Calculated properties

orthorhombic SnGe3Si6 (Imm2, orthorhombic) by rev-vdW-DF2 (remark: doubtful: it includes the strain energy of another functional's geometry) → formation energy from the elements 0.06 eV per atom
tetragonal WRh2Ni (I4/mmm, tetragonal) by r2SCAN → formation energy from the elements -0.18 eV per atom
hexagonal Ag2LaZn3 (P6/mmm, hexagonal) by r2SCAN-L → formation energy from the elements -0.28 eV per atom
monoclinic NbV3S10 (Pm, monoclinic) by rVV10 → formation energy from the elements -0.73 eV per atom
AgIn4AlSe8 (P-42m) by r2SCAN+SOC → formation energy from the elements -0.70 eV per atom
TaRh (P4/nmm) by PET-OMat-S (machine-learned potential) → formation energy from the elements -0.42 eV per atom
trigonal Hf2SnS2Se4 (P3m1, trigonal) by rVV10 → formation energy from the elements -1.05 eV per atom
tetragonal YRu2Cu2C (P4/mmm, tetragonal) by r2SCAN → formation energy from the elements -0.13 eV per atom